At the PBEsol level, a Sb-for-Sn substitution (next to 1 Ge, 1 Si and 2 Sn) in SnGe<sub>2</sub>Si<sub>4</sub> [P1] (site fraction 1/4) shows a substitution energy of 0.43 eV. According to HSE06, Sc<sub>6</sub>MnZnN<sub>2</sub> [R32] has a density of states within about 0.4 eV of the Fermi level of 0.322 states/eV per atom, a spin polarisation near the Fermi level of -36.06 % and a largest spin moment on one atom of 4.335 μB. According to r2SCAN+rVV10, N substituting for P (next to 2 Al and 2 B) in AlB2P2As [C2] (1 in 12) has a calculated widest gap near the Fermi level of 0.926 eV and a calculated gap between filled and empty levels of 0.926 eV. At the LDA level, a Re-for-Y substitution in AlB2-type yttrium disilicide (25% Re substitution) shows a density of states within about 0.4 eV of the Fermi level of 0.429 states/eV per atom. At the HSE06 level, a (010) slab of TiMo<sub>11</sub> [Cmmm] (6.6 Å thin film) (remark: doubtful: it includes the strain energy of another functional's geometry) shows a surface energy of 3.38 J/m². According to rev-vdW-DF2, HfTaTe<sub>2</sub>Se<sub>2</sub> [P2/m] has a volume of 25.7 Å³ per atom. At the TASK level, a neutral Te interstitial in Sr4Te3 [R-3m] (28-atom cell) (remark: doubtful) shows a net spin moment of the cell of 0.192 μB and a largest spin moment on one atom of 0.005 μB. At the PBEsol level, a Sb-for-Bi substitution in CoBiAsO<sub>5</sub> [P-1] (site fraction 1/4) shows a substitution energy of -0.08 eV. At the r2SCAN level, a (100) slab of beta-RbCrCl<sub>3</sub> (12.0 Å thin film) (remark: not the ground state) shows a surface energy of 0.14 J/m². At the HSE06 level, CuIrPt<sub>2</sub>Ni<sub>4</sub>Al<sub>8</sub> [C2/m] shows a formation energy of -0.81 eV per atom. At the r2SCAN+SOC level, HfZrMoN<sub>3</sub> [P6<sub>3</sub>mc] shows a density of states within about 0.4 eV of the Fermi level of 0.462 states/eV per atom. At the r2SCAN level, a neutral Au monovacancy (11-fold site) in Au<sub>7</sub>Cu<sub>2</sub> [P-62m] (supercell of 27 atoms) shows a mean outward shift of the defect site's first shell of neighbours of -0.065 Å and a largest shift of a host atom of 0.076 Å. According to PBEsol+DMFT, a (110) slab of Fe<sub>6</sub>PtPdNi<sub>2</sub> [P4mm] (3.7 Å thin film) has a largest lasting moment of a d shell in the paramagnet of 2.865 μB and a largest instantaneous moment of a d shell of 2.970 μB. According to HSE06, Mg<sub>2</sub>Sn<sub>3</sub>O<sub>8</sub> [C2/m] has an electron effective mass of 0.32 electron masses. According to r2SCAN+rVV10, Ti substituting for In (site 1 of 4) in In4Al3PAs6 [R3m] (1 in 12) has a net spin moment of the cell of 1 μB and a largest spin moment on one atom of 0.798 μB. According to r2SCAN+rVV10, a two-dimensional crystal of ordered WSe<sub>0.5</sub>Te<sub>1.5</sub> [P2/m] (1-layer-thick film) has a hole mass (harmonic mean over directions) of 0.425 m_e.